First-principles data

When an In atom (neighbours O at 2.12, 2.15, 2.17, 2.26 and 2.30 Å; nearest metal Ga at 3.23 Å; 1.9 Å from the defect) at an O vacancy with one H 2.0 Å away (charge 0; as H on metal; the missing O was bonded to 3 In and 1 Zn; the metals nearest to the vacant site are In at 1.9 Å, Ga at 1.9 Å, In at 2.5 Å, In at 3.0 Å and Zn at 3.0 Å) in non-crystalline In–Ga–Zn oxide with [In]:[Ga]:[Zn] = 4:1:1 is calculated with r2SCAN (remark: not checked against measurements; a learned potential made the glass; the structure isn't a minimum in HSE06; it may ionize in a larger cell; this method's Ga and In couplings were 30 to 70% too small in two measured radicals; the isotropic part lacks core polarization; this form is never the stable one in HSE06), the isotropic ¹¹⁵In hyperfine coupling is 1225 MHz, the principal ¹¹⁵In hyperfine value (smallest in size) is 1175 MHz, the principal ¹¹⁵In hyperfine value (middle in size) is 1179 MHz and the principal ¹¹⁵In hyperfine value (largest in size) is 1322 MHz.
We ran r2SCAN on an In atom (neighbours O at 2.05, 2.12, 2.18 and 2.19 Å; H at 1.72 Å; nearest metal In at 3.02 Å; 1.72 Å from the defect) at an O vacancy with one H 2.4 Å away (charge 0; as H on metal; the missing O was bonded to 3 In and 1 Ga; the metals nearest to the vacant site are Ga at 1.6 Å, In at 2.3 Å, In at 2.5 Å, In at 3.6 Å and Ga at 3.8 Å) in non-crystalline In–Ga–Zn oxide with [In]:[Ga]:[Zn] = 3:1:1 (remark: not checked against measurements; a learned potential made the glass; it may ionize in a larger cell; this method's Ga and In couplings were 30 to 70% too small in two measured radicals; the isotropic part lacks core polarization; this form is never the stable one in HSE06) and found that its isotropic ¹¹⁵In hyperfine coupling is -126 MHz, its principal ¹¹⁵In hyperfine value (smallest in size) is -112 MHz, its principal ¹¹⁵In hyperfine value (middle in size) is -131 MHz and its principal ¹¹⁵In hyperfine value (largest in size) is -136 MHz.
We ran r2SCAN on an In atom (neighbours O at 2.07, 2.15, 2.22, 2.22, 2.24 and 2.25 Å; nearest metal Zn at 2.99 Å; 6.53 Å from the defect) at interstitial H (charge 0; as a hydroxyl; nearest metals Ga at 2.4 Å, Zn at 2.6 Å, In at 2.7 Å, Ga at 3.2 Å and Zn at 3.2 Å) in a-InGaZnO4 (low density, 4.75 g/cc) (remark: not checked against measurements; a learned potential made the glass; it may ionize in a larger cell; this method's Ga and In couplings were 30 to 70% too small in two measured radicals; the isotropic part lacks core polarization) and found that its isotropic ¹¹⁵In hyperfine coupling is 108 MHz, its principal ¹¹⁵In hyperfine value (smallest in size) is 107 MHz, its principal ¹¹⁵In hyperfine value (middle in size) is 108 MHz and its principal ¹¹⁵In hyperfine value (largest in size) is 110 MHz.
We ran r2SCAN on an In atom (neighbours O at 2.08, 2.12, 2.13, 2.19 and 2.28 Å; nearest metal In at 3.29 Å; 4.27 Å from the defect) at an O vacancy with one H 2.6 Å away (charge 0; as H on metal; the missing O was bonded to 3 In and 1 Zn; the metals nearest to the vacant site are In at 1.8 Å, Zn at 1.9 Å, In at 2.2 Å, In at 2.7 Å and In at 3.4 Å) in amorphous indium zinc oxide with an atomic In:Zn ratio of 2:1 (remark: not checked against measurements; a learned potential made the glass; the structure isn't a minimum in HSE06; it may ionize in a larger cell; this method's Ga and In couplings were 30 to 70% too small in two measured radicals; the isotropic part lacks core polarization; this form is never the stable one in HSE06) and found that its isotropic ¹¹⁵In hyperfine coupling is 108 MHz, its principal ¹¹⁵In hyperfine value (smallest in size) is 106 MHz, its principal ¹¹⁵In hyperfine value (middle in size) is 107 MHz and its principal ¹¹⁵In hyperfine value (largest in size) is 111 MHz.
When an In atom (neighbours O at 2.06, 2.10, 2.13, 2.13 and 2.17 Å; nearest metal Zn at 2.87 Å; 6.23 Å from the defect) at an O vacancy holding one H (charge 0; as H on metal; the missing O was bonded to 2 In and 1 Ga; nearest metals Ga at 1.8 Å, In at 2.4 Å, In at 2.5 Å, Ga at 3.1 Å and Zn at 3.2 Å) in amorphous In-Ga-Zn oxide (In:Ga:Zn = 3:1:2) is calculated with r2SCAN (remark: not checked against measurements; a learned potential made the glass; it may ionize in a larger cell; this method's Ga and In couplings were 30 to 70% too small in two measured radicals; the isotropic part lacks core polarization; this form is never the stable one in HSE06), the isotropic ¹¹⁵In hyperfine coupling is 100 MHz, the principal ¹¹⁵In hyperfine value (smallest in size) is 97.0 MHz, the principal ¹¹⁵In hyperfine value (middle in size) is 98.0 MHz and the principal ¹¹⁵In hyperfine value (largest in size) is 104 MHz.